Calculated properties

r²SCAN + SOC gives DyRh₃Si₂ (P6/mmm, No. 191) (remark: The undoped crystal's own electrons and holes change the coefficient by 10 μV/K or more up to 10²¹ per cm³ at 300 K, up to 10²¹ at 600 K and up to 10²¹ at 900 K, and the second set's often at heavier doping and lower temperature too. Those values, of which some even have their sign reversed, hang on the overlap, and on giving electrons and holes the same relaxation time) an intrinsic S_aa(300 K) of -5 μV/K, an intrinsic S_aa(600 K) of -11 μV/K, an intrinsic S_aa(900 K) of -18 μV/K, an intrinsic Seebeck coefficient along the c axis at 300 K of -2 μV/K, an intrinsic Seebeck coefficient along the c axis at 600 K of -3 μV/K and an intrinsic Seebeck coefficient along the c axis at 900 K of -3 μV/K.

HSE06 + SOC predicts that TaTe₄ (P4/mcc, No. 124) has a 300 K thermoelectric power (TEP) without doping of -4 μV/K, a 600 K thermoelectric power (TEP) without doping of -8 μV/K and a 900 K thermoelectric power (TEP) without doping of -11 μV/K.